LAK on r2SCAN geometries gives an In atom (bonded to 5 O and 1 H; to 6 O without the defect; 1.92 Å from the defect) at an O vacancy holding one H (charge +1; as H on metal; the missing O was bonded to 1 In, 1 Ga and 2 Zn; nearest metals Zn at 1.6 Å, In at 2.2 Å, Zn at 2.6 Å, Ga at 3.1 Å and In at 3.4 Å) in amorphous InGaZnO4 quenched at 270 K/ps (remark: such values missed their lab check, which had only other elements; a learned potential made the glass; includes a lasting rearrangement of the glass) a C_Q(¹¹⁵In) of -97 MHz. LAK on r2SCAN geometries predicts that an In atom (bonded to 5 O; to 6 O without the defect; 3.43 Å from the defect) at an O vacancy holding two H (charge 0; as two H on metals; the missing O was bonded to 4 In; nearest metals In at 1.8 Å, In at 2.4 Å, In at 2.5 Å, In at 3.1 Å and In at 3.7 Å) in In2O3 (amorphous) (remark: such values missed their lab check, which had only other elements; a learned potential made the glass) has a C_Q(¹¹⁵In) of 176 MHz. LAK on r2SCAN geometries predicts that an In atom (bonded to 6 O; to 5 O without the defect; 2.94 Å from the defect) at an O vacancy holding two H (charge +2; as one H on metal and a hydroxyl; the missing O was bonded to 3 In and 1 Zn; nearest metals In at 1.9 Å, In at 2.3 Å, Zn at 2.6 Å, In at 2.8 Å and In at 3.4 Å) in amorphous InGaZnO_x (In/Ga/Zn molar ratio 10/1/1) (remark: such values missed their lab check, which had only other elements; a learned potential made the glass) has a C_Q(¹¹⁵In) of -216 MHz. HSE06 on r2SCAN geometries predicts that an In atom (bonded to 5 O; to 6 O without the defect; 2.53 Å from the defect) at an O vacancy holding two H (charge 0; as two H on metals; the missing O was bonded to 4 In; nearest metals In at 2.1 Å, In at 2.1 Å, In at 2.3 Å, In at 2.5 Å and In at 3.5 Å) in a-In-Zn-O (cation ratio In:Zn = 1:1) (remark: such values missed their lab check, which had only other elements; a learned potential made the glass; includes a lasting rearrangement of the glass) has a C_Q(¹¹⁵In) of -226 MHz. LAK on r2SCAN geometries gives an In atom (bonded to 5 O at 2.08 to 2.24 Å) in amorphous In-Ga oxide (In:Ga = 2:1) (defect-free, quenched sample 1) (remark: such values missed their lab check, which had only other elements; a learned potential made the glass) a C_Q(¹¹⁵In) of 193 MHz. DFT (r2SCAN) predicts that an In atom (bonded to 5 O at 2.05 to 2.48 Å) in amorphous InGaZnO_x (In/Ga/Zn molar ratio 2/1/1) (defect-free quenched configuration #4) (remark: such values missed their lab check, which had only other elements; a learned potential made the glass) has a C_Q(¹¹⁵In) of -297 MHz and an asymmetry parameter of the nuclear quadrupole interaction of 0.65. HSE06 on r2SCAN geometries gives an In atom (bonded to 6 O at 2.04 to 2.29 Å) in a-In-Ga-O (cation ratio In:Ga = 3:1) (defect-free quenched configuration #1) (remark: such values missed their lab check, which had only other elements; a learned potential made the glass) a C_Q(¹¹⁵In) of -218 MHz. HSE06 on r2SCAN geometries gives an In atom (bonded to 5 O; to 6 O without the defect; 2.63 Å from the defect) at an O vacancy (charge 0; the missing O was bonded to 1 In, 1 Ga and 2 Zn; nearest metals Ga at 1.7 Å, Zn at 1.8 Å, Zn at 1.9 Å, In at 2.6 Å and Ga at 3.3 Å) in amorphous InGaZnO_x (In/Ga/Zn molar ratio 3/1/2) (remark: such values missed their lab check, which had only other elements; a learned potential made the glass) a C_Q(¹¹⁵In) of 226 MHz.